DFT results

Within PBE0, HgMg16Sr7O24 in #42 is found to have a magnetic moment of 0.0 μB per atom. BaY2Se4 in Pnma was studied in r2SCAN, where its magnetic moment equals 0.0 μB per atom.